Calculated properties

| crystal | space group | functional | result |
|---|---|---|---|
| C₄H₇NO₂S | #19 | r2SCAN+rVV10 shifted to the HSE06 gap | refractive index along the a axis at 589 nm 1.73; real part of the refractive index for E ∥ b at 589 nm 1.73; refractive index nc at 589 nm 1.70 |
| Sc₄IrCl₄ | #15 | r2SCAN | DOS at EF with SOC 0.41 per eV per atom; atomization energy per atom with SOC 4.82 eV per atom |
| Y3Rh3Ga | Cmcm | r2SCAN | Re(ε) at 633 nm -2.4; ε″(633 nm) 17 |
| Na₂CaPbBr₆ | #146 | r2SCAN+rVV10 | formation energy from the elements -1.70 eV per atom |